Q: What does r2SCAN+rVV10 give for wurtzite ZnO with 25% Ca on the cation sublattice ((0001) film, biaxial strain ε = +3%, one Zn₃₆Ca₁₂O₄₈ quasirandom cell, no domain walls) (remark: this method missed its lab check)?
A: The piezoelectric strain coefficient d33,f of a clamped thin film, normal to the film plane is 18.06 pm/V.

Q: What does HISS give for Ga on Ge's site next to S on Ge's site in diamond-cubic Ge [Fd-3m] (net spin 0 μB at charge +1 and 1 μB at charge 0) (remark: such values missed their lab check)?
A: The FWHM at 0 K of the luminescence from electron capture by a centre of charge +1 is 0.05 eV and the 0 K emission peak width (FWHM) for capture of a VBM hole by the 0 charge state is 0.06 eV.